Task: estimate the hybrid DFT (HSE06) result for KAg11V4O16 (Pbca) (structure from r2SCAN relaxation).
Answer: calculated band gap 2.08 eV